{"formula": "HfZrO4", "sg": "Pc", "case": "La_Zr-Ga_Hf pair, polar orthorhombic phase, Hf and Zr in alternate (001) planes, charge -2, atom: O with 1 Ga at 1.88 Å, 1 Zr at 2.05 Å and 1 La at 2.27 Å, 1.9 Å from the defect", "xc": "PBEsol ΔSCF on r²SCAN geometries", "remark": "such values missed their lab check", "O 1s binding energy shift with respect to the corresponding site in the pristine bulk [eV]": -0.57, "O 1s core-level shift with respect to the site-averaged pristine bulk value [eV]": -0.79}
{"formula": "non-crystalline ZrO2 layer over a non-crystalline SiO2 underlayer", "case": "O atom (bonded to 1 Si at 1.63 Å and 2 Zr at 2.12 to 2.19 Å; 5.0 Å from the defect's centre; 0.1 Å into the amorphous ZrO2 from the interface) at an O vacancy (charge 0; 2.8 Å into the amorphous ZrO2 from the interface) in a stack", "xc": "PBEsol ΔSCF on HSE06 geometries", "remark": "atoms' shifts narrowly missed their lab check; one small model of the interface; includes a wider rearrangement of the stack; atoms move off their sites", "XPS binding-energy shift of O 1s from the same atom's defect-free value [eV]": 0.66, "contribution of initial-state effects to the oxygen 1s XPS shift compared with the same atom without the defect [eV]": 0.86, "final-state relaxation contribution to the O 1s BE shift vs. the same atom with no defect [eV]": -0.20}
{"formula": "amorphous In-Zn-O with In:Zn = 2:1", "case": "O atom (of a hydroxyl; neighbours Zn at 1.99 Å (which has 4 O), In at 2.15 Å (5 O), Zn at 2.32 Å (5 O); H at 0.987 Å; 0.99 Å from the defect) at interstitial H (charge +1; as a hydroxyl; nearest metals Zn at 2.3 Å, Zn at 2.4 Å, In at 2.7 Å, Zn at 2.9 Å and In at 2.9 Å)", "xc": "HSE06 ΔSCF on r²SCAN geometries", "remark": "a learned potential made the glass; without the cell's charged background, about 0.2 eV higher per unit of positive charge", "O 1s XPS binding energy shift vs. the mean over O atoms in the defect-free film [eV]": 1.82}
{"formula": "amorphous In-Zn-O with In:Zn = 5:1", "case": "O atom (of a hydroxyl; neighbours In at 2.12 Å (which has 5 O), In at 2.21 Å (6 O); H at 0.993 Å; 0.99 Å from the defect) at interstitial H (charge +1; as a hydroxyl; nearest metals In at 2.6 Å, In at 2.7 Å, In at 2.8 Å, In at 2.9 Å and In at 3.1 Å)", "xc": "r²SCAN ΔSCF", "remark": "a learned potential made the glass; without the cell's charged background, about 0.2 eV higher per unit of positive charge", "O 1s XPS binding energy shift vs. the mean over O atoms in the defect-free film [eV]": 1.23}
{"formula": "hydroxyl-terminated hexagonal La2O3(0001) with a surface OH density of 10.0 nm⁻²", "case": "O atom (bonded to H and C, and to La of the surface; donating an H bond to O) of intact adsorbed hexafluoroacetylacetone (enol), adsorbed at an areal density of 0.83/nm²", "xc": "PBEsol ΔSCF on r²SCAN+rVV10 geometries", "remark": "its lab check passed, but had no case like this; one of several forms of this termination; the surface is metastable, as it has a lower form; the substrate's O line converged slowly; a bond of the surface opens; a little less sure, as it converged slowly", "ΔBE(O 1s) vs. the substrate peak [eV]": 3.86}
{"formula": "hydroxylated α-cristobalite SiO2(101) (single silanols, 4.9 OH/nm²)", "case": "O atom (in C4H10AlO3; bonded to 2 O) of the adsorbed product of the step O-AlEt2* + O3 → O-AlEt(OOOEt)* (earlier: AlEt3 monomer binds at O-H and loses Et as C2H6), adsorbed at an areal density of 0.61/nm²", "xc": "HSE06 ΔSCF on r²SCAN+rVV10 geometries", "remark": "not checked against measurements; the product may have lower forms; less sure, as electrons probably drifted into a level that the hole pulls down", "core-level O 1s binding-energy shift relative to O bonded to 2 O in gaseous O3 [eV]": -7.46}
{"formula": "amorphous In-Ga-Zn oxide (In:Ga:Zn = 1:2:1)", "case": "O atom (neighbours Zn at 1.94 Å (which has 4 O), Ga at 1.99 Å (4 O), In at 2.10 Å (4 O), Zn at 2.11 Å (5 O); 2.41 Å from the defect) at an O vacancy (charge +2; the missing O was bonded to 1 In, 1 Ga and 1 Zn; nearest metals Zn at 2.5 Å, In at 2.8 Å, Ga at 2.9 Å, Ga at 3.2 Å and Zn at 3.3 Å)", "xc": "HSE06 ΔSCF on r²SCAN geometries", "remark": "not checked against measurements; a learned potential made the glass; without the cell's charged background, about 0.2 eV higher per unit of positive charge", "O 1s XPS binding energy shift vs. the mean over O atoms in the defect-free film [eV]": 0.52}
{"formula": "monoclinic-phase (001) HfO2 on top of a-SiO2", "case": "O atom (bonded to 4 Hf at 2.08 to 2.25 Å; 2.6 Å from the defect's centre; 5.1 Å into the monoclinic HfO2 from the interface) at an O vacancy (charge -2; 5.9 Å into the monoclinic HfO2 from the interface) in a stack", "xc": "r²SCAN ΔSCF on HSE06 geometries", "remark": "atoms' shifts narrowly missed their lab check; one small model of the interface", "XPS binding-energy shift of O 1s from the same atom's defect-free value [eV]": -0.35}
{"formula": "amorphous In-Ga-O with In:Ga = 2:1", "case": "random atom, undefected", "xc": "HSE06 ΔSCF on r²SCAN geometries", "remark": "not checked against measurements; a learned potential made the glass", "O 1s ⟨ΔEb⟩ over the 7 sites with bonds to 3 In (zero at the mean O binding energy of the film without defects) [eV]": -0.50, "relative O 1s binding energy (O mean in the defect-free film set to zero), mean across the 18 sites with 3 In + 1 Ga coordination [eV]": 0.07, "O 1s ⟨ΔEb⟩ over the 12 sites with bonds to 4 In (zero at the mean O binding energy of the film without defects) [eV]": -0.08, "relative O 1s binding energy (O mean in the defect-free film set to zero), mean across the 6 sites with 1 In + 2 Ga coordination [eV]": 0.17}
{"formula": "SiO2/4H-SiC(11-20) stack", "case": "O atom (bonded to 1 C at 1.48 Å and 1 Si at 1.70 Å with an angle of 119°; 2.6 Å from the defect's centre; 0.9 Å into the amorphous SiO2 from the interface) at an O vacancy (charge 0; 3.1 Å into the amorphous SiO2 from the interface) in a stack", "xc": "PBEsol ΔSCF on HSE06 geometries", "remark": "atoms' shifts narrowly missed their lab check; one small model of the interface", "XPS binding-energy shift of O 1s from the same atom's defect-free value [eV]": -0.20, "contribution of initial-state effects to the oxygen 1s XPS shift compared with the same atom without the defect [eV]": -0.01, "final-state relaxation contribution to the O 1s BE shift vs. the same atom with no defect [eV]": -0.19}
{"formula": "SiO2 on Si(001) (model 2)", "case": "O atom (bonded to 2 Si at 1.61 Å with an angle of 128°; 2.3 Å from the defect's centre; 0.1 Å into the amorphous SiO2 from the interface) at a regular Si-Si bond with added Cl (charge 0; spin moment 1 μB; 1.0 Å into the Si from the interface) in a stack", "xc": "PBEsol ΔSCF on HSE06 geometries", "remark": "atoms' shifts narrowly missed their lab check; one small model of the interface; the mean of any spin-split line; the named bond stays whole, and another breaks", "XPS binding-energy shift of O 1s from the same atom's defect-free value [eV]": 0.16}
{"formula": "amorphous In-Ga-Zn-O (In:Ga:Zn = 1:1:4)", "case": "O atom (neighbours Zn at 1.96 Å (which has 4 O), Zn at 2.00 Å (4 O), In at 2.13 Å (5 O), In at 2.19 Å (5 O)), pristine structure from quench run 5", "xc": "HSE06 ΔSCF on r²SCAN geometries", "remark": "not checked against measurements; a learned potential made the glass", "O 1s XPS binding energy shift vs. the mean over O atoms in the defect-free film [eV]": -0.27}
{"formula": "Ti3AlC(001)/m-HfO2(001)/Ti3AlC(001) MIM structure", "case": "O atom (bonded to 1 Si at 1.67 Å and 2 Hf at 2.13 to 2.24 Å; bonded to the added Si; 4.4 Å into the monoclinic HfO2(001) from the electrode's outer plane) at Si on Hf's site (2.9 Å into the monoclinic HfO2(001) from the electrode's outer plane) in a stack", "xc": "r²SCAN ΔSCF", "remark": "atoms' shifts narrowly missed their lab check; one small model of the interface; the stack's own moments are left out; the shift's zero is unsure by a few tenths of an eV", "binding-energy shift of the O 1s photoelectron line from its mean position in defect-free m-HfO2(001) at 3–5.5 Å from the metal [eV]": 0.90}
{"formula": "amorphous In-Ga-Zn oxide (In:Ga:Zn = 10:1:1)", "case": "O atom (neighbours In at 2.11 Å (which has 5 O), In at 2.18 Å (5 O), In at 2.19 Å (5 O), In at 2.25 Å (6 O)), defect-free, quenched sample 7", "xc": "HSE06 ΔSCF on r²SCAN geometries", "remark": "not checked against measurements; a learned potential made the glass", "O 1s XPS binding energy shift vs. the mean over O atoms in the defect-free film [eV]": -0.09}
{"formula": "amorphous In-Ga-Zn-O (In:Ga:Zn = 2:3:1)", "case": "O atom (neighbours Ga at 1.88 Å (which has 4 O), In at 2.05 Å (5 O), In at 2.36 Å (7 O), In at 2.44 Å (6 O); 2.31 Å from the defect) at an O vacancy (charge +2; the missing O was bonded to 3 In and 1 Ga; nearest metals In at 2.4 Å, In at 2.4 Å, In at 2.5 Å, Ga at 2.6 Å and Ga at 2.6 Å)", "xc": "HSE06 ΔSCF on r²SCAN geometries", "remark": "not checked against measurements; a learned potential made the glass; includes a lasting rearrangement of the glass; without the cell's charged background, about 0.2 eV higher per unit of positive charge", "O 1s XPS binding energy shift vs. the mean over O atoms in the defect-free film [eV]": 0.26}
{"formula": "amorphous form of In2O3", "case": "O atom (neighbours In at 2.08 Å (which has 5 O), In at 2.20 Å (6 O), In at 2.29 Å (5 O), In at 2.45 Å (6 O); 2.32 Å from the defect) at an O vacancy (charge +2; the missing O was bonded to 4 In; nearest metals In at 2.5 Å, In at 2.5 Å, In at 2.5 Å, In at 2.7 Å and In at 3.5 Å)", "xc": "HSE06 ΔSCF on r²SCAN geometries", "remark": "not checked against measurements; a learned potential made the glass; without the cell's charged background, about 0.2 eV higher per unit of positive charge", "O 1s XPS binding energy shift vs. the mean over O atoms in the defect-free film [eV]": 0.11}
{"formula": "amorphous In-Ga-Zn-O (In:Ga:Zn = 1:4:1)", "case": "O atom (of a hydroxyl; neighbours Ga at 1.98 Å (which has 5 O), In at 2.29 Å (6 O); H at 0.966 Å; 0.97 Å from the defect) at interstitial H (charge -1; as a hydroxyl; nearest metals Ga at 2.4 Å, Ga at 2.4 Å, Ga at 2.5 Å, In at 2.6 Å and Ga at 2.8 Å)", "xc": "HSE06 ΔSCF on r²SCAN geometries", "remark": "a learned potential made the glass; metals trap two of the electrons, and in HSE06 such forms are almost never as stable as charge +1; includes a lasting rearrangement of the glass; without the cell's charged background, about 0.2 eV higher per unit of positive charge", "O 1s XPS binding energy shift vs. the mean over O atoms in the defect-free film [eV]": 0.73}
{"formula": "non-crystalline Al2O3 layer over a non-crystalline InGaZnO4 underlayer", "case": "O atom (bonded to 1 Zn at 1.99 Å and 3 In at 2.15 to 2.22 Å; 3.2 Å from the defect's centre; 3.0 Å into the amorphous InGaZnO4 from the interface) at an O vacancy with added N (charge +1; 0.1 Å into the amorphous InGaZnO4 from the interface) in a stack", "xc": "r²SCAN ΔSCF on HSE06 geometries", "remark": "atoms' shifts narrowly missed their lab check; one small model of the interface; includes a wider rearrangement of the stack", "XPS binding-energy shift of O 1s from the same atom's defect-free value [eV]": 0.13}
{"formula": "amorphous SiO2 between W(110) electrodes with 1.8 more O per nm²", "case": "O atom (bonded to 1 Si at 1.58 Å and 1 Al at 1.74 Å with an angle of 142°; bonded to the added Al; 3.6 Å into the amorphous SiO2 from the electrode's outer plane) at Al on Si's site (3.0 Å into the amorphous SiO2 from the electrode's outer plane) in a stack", "xc": "r²SCAN ΔSCF", "remark": "atoms' shifts narrowly missed their lab check; one small model of the interface; the stack has a lower, rebuilt form; includes a wider rearrangement of the stack", "XPS binding-energy shift of O 1s from the same atom's defect-free value [eV]": -1.08}
{"formula": "non-crystalline ZrO2 layer over a non-crystalline Al2O3 underlayer", "case": "O atom (bonded to 3 Al at 1.77 to 1.84 Å; 2.6 Å from the defect's centre; 3.8 Å into the amorphous Al2O3 from the other interface) at an O vacancy (charge +2; 5.2 Å into the amorphous Al2O3 from the interface) in a stack", "xc": "PBEsol ΔSCF on HSE06 geometries", "remark": "atoms' shifts narrowly missed their lab check; one small model of the interface; includes a wider rearrangement of the stack; includes this model's interface dipole", "ΔBE(O 1s) vs. the interior mean of defect-free amorphous ZrO2 [eV]": 1.27, "O 1s core-level shift in the initial-state approximation, relative to the average for atoms inside the amorphous ZrO2 in the absence of the defect [eV]": -0.01, "final-state contribution to the O 1s core-level shift relative to the mean line inside defect-free amorphous ZrO2 [eV]": 1.28}
{"formula": "β-Si3N4 (0001) facet functionalized with NH2 at 6.0/nm² and NH at 6.0/nm²", "case": "O atom (in a molecule with no bond to the surface; bonded to H and C; accepting an H bond from N, donating an H bond to N) of intact adsorbed BuOH, adsorbed at an areal density of 0.67/nm²", "xc": "HSE06 ΔSCF on r²SCAN+rVV10 geometries", "remark": "not checked against measurements", "core-level O 1s binding-energy shift (relative to O bonded to H and C in gaseous BuOH) [eV]": -2.54}
{"formula": "amorphous Ga-Zn oxide (Ga:Zn = 1:1)", "case": "O atom (neighbours Ga at 1.83 Å (which has 4 O), Ga at 1.83 Å (4 O), Zn at 1.95 Å (4 O)), defect-free, quenched sample 5", "xc": "LAK ΔSCF on r²SCAN geometries", "remark": "not checked against measurements; a learned potential made the glass", "O 1s XPS binding energy shift vs. the mean over O atoms in the defect-free film [eV]": 0.25}
{"formula": "HfO2 on (001) silicon", "case": "O atom (bonded to 1 Si at 1.64 Å and 1 Hf at 2.07 Å with an angle of 136°; 4.1 Å from the defect's centre; 0.9 Å into the amorphous HfO2 from the interface) at a Si dangling bond (backed by two Si and one O) with added OH (charge 0; 0.4 Å into the amorphous HfO2 from the interface) in a stack", "xc": "HSE06 ΔSCF", "remark": "atoms' shifts narrowly missed their lab check; one small model of the interface", "ΔBE(O 1s) vs. the interior mean of defect-free amorphous HfO2 [eV]": 0.38}
{"formula": "monoclinic ZrO2", "case": "V_O-La_Zr pair, charge -1, on the O site with 3 Zr at 2.05 to 2.16 Å, atom: O with 2 Zr at 1.99 to 2.10 Å and 1 La at 2.25 Å, 2.3 Å from the defect", "xc": "HSE06 ΔSCF on r²SCAN geometries", "remark": "such values missed their lab check", "O 1s binding energy shift with respect to the corresponding site in the pristine bulk [eV]": -0.54, "O 1s core-level shift with respect to the site-averaged pristine bulk value [eV]": -0.79}
{"formula": "HfO2/SiO2 on a (001)-oriented silicon substrate", "case": "O atom (bonded to 3 Hf at 1.96 to 2.07 Å; 1.5 Å from the defect's centre; 2.2 Å into the amorphous HfO2 from the SiO2/HfO2 interface nearest the channel's upper face) at an O vacancy (charge +2; 1.6 Å into the amorphous HfO2 from the SiO2/HfO2 interface nearest the channel's upper face) in a stack", "xc": "HSE06 ΔSCF", "remark": "atoms' shifts narrowly missed their lab check; one small model of the interface; includes a wider rearrangement of the stack; atoms move off their sites; the defect has rebonded away from its first site; a final state kept from drawing electrons into an empty level; not converged with the cell's size", "XPS binding-energy shift of O 1s from the same atom's defect-free value [eV]": 0.41}
{"formula": "amorphous In-Ga-Zn oxide (In:Ga:Zn = 2:1:3)", "case": "O atom (neighbours Zn at 1.88 Å (which has 3 O), In at 2.07 Å (5 O), In at 2.15 Å (5 O), Zn at 2.22 Å (5 O)), defect-free, quenched sample 3", "xc": "HSE06 ΔSCF on r²SCAN geometries", "remark": "not checked against measurements; a learned potential made the glass", "O 1s XPS binding energy shift vs. the mean over O atoms in the defect-free film [eV]": 0.21}
{"formula": "monoclinic HfO2(001) between TaN(001) electrodes", "case": "O atom (bonded to 4 Hf at 2.12 to 2.21 Å; 2.6 Å from the defect's centre; 4.6 Å into the monoclinic HfO2(001) from the electrode's outer plane) at an O vacancy (2.0 Å into the monoclinic HfO2(001) from the electrode's outer plane) in a stack", "xc": "r²SCAN ΔSCF", "remark": "atoms' shifts narrowly missed their lab check; one small model of the interface; the stack has a lower, rebuilt form; atoms move off their sites", "XPS binding-energy shift of O 1s from the same atom's defect-free value [eV]": -0.06}
{"formula": "amorphous In-Ga-O with In:Ga = 1:5", "case": "O atom (neighbours Ga at 1.84 Å (which has 4 O), Ga at 1.88 Å (4 O), In at 2.15 Å (4 O); 3.6 Å from the defect) at an O vacancy holding one H (charge -1; as H on metal; the missing O was bonded to 1 In and 2 Ga; nearest metals Ga at 1.4 Å, Ga at 1.6 Å, In at 2.4 Å, Ga at 2.8 Å and Ga at 3.4 Å)", "xc": "r²SCAN ΔSCF", "remark": "not checked against measurements; a learned potential made the glass; metals trap two of the electrons, and in HSE06 such forms are almost never as stable as charge +1; without the cell's charged background, about 0.2 eV higher per unit of positive charge", "O 1s XPS binding energy shift vs. the mean over O atoms in the defect-free film [eV]": 0.13}
{"formula": "amorphous HfO2 with 6.7 F per nm²", "case": "O atom (bonded to H and C; donating an H bond to F) of intact adsorbed acetic acid, coverage 0.84 per nm²", "xc": "r²SCAN ΔSCF on r²SCAN+rVV10 geometries", "remark": "not checked against measurements; one small patch, and a learned potential made the glass; the surface is metastable, as it has a lower form; at best metastable, as a reacted form is lower; a bond of the surface opens", "ΔBE(O 1s) vs. O bonded to H and C in AcOH(g) [eV]": -0.01, "initial-state O 1s core-level shift vs. O bonded to H and C in gas-phase AcOH [eV]": 1.35, "O 1s final-state shift referenced to the O bonded to C and H in AcOH(g) [eV]": -1.36}
{"formula": "amorphous Al2O3 surface at a coverage of 7.2 OH per nm²", "case": "O atom (in a molecule with no bond to the surface; bonded to C; one of 3 alike) of intact adsorbed tricarbonyl(2,3-dimethylbutadiene)ruthenium, adsorbed at an areal density of 0.90/nm²", "xc": "HSE06 ΔSCF on r²SCAN+rVV10 geometries", "remark": "not checked against measurements; one small patch, and a learned potential made the glass; the surface is metastable, as it has a lower form", "core-level O 1s binding-energy shift (relative to O bonded to C in gaseous Ru(dmbd)(CO)3) [eV]": -0.12}
{"formula": "SiO2 on Si3N4", "case": "added O atom (bonded to 2 Si at 1.64 to 1.67 Å with an angle of 95°; 3.2 Å into the amorphous Si3N4 from the interface) at interstitial O (charge -2; 3.2 Å into the amorphous Si3N4 from the interface) in a stack", "xc": "HSE06 ΔSCF", "remark": "atoms' shifts narrowly missed their lab check; one small model of the interface; not converged with the cell's size; includes this model's interface dipole", "ΔBE(O 1s) vs. the interior mean of defect-free amorphous SiO2 [eV]": -2.38}
{"formula": "Mo(110)–amorphous Al2O3–Mo(110) junction with O added at an areal density of 6.2 nm⁻²", "case": "O atom (bonded to 4 Al at 1.84 to 2.08 Å; 2.5 Å from the defect's centre; 4.4 Å into the amorphous Al2O3 from the electrode's outer plane) at an O vacancy (3.7 Å into the amorphous Al2O3 from the electrode's outer plane) in a stack", "xc": "r²SCAN ΔSCF", "remark": "atoms' shifts narrowly missed their lab check; one small model of the interface; the stack has a lower, rebuilt form", "XPS binding-energy shift of O 1s from the same atom's defect-free value [eV]": 0.04}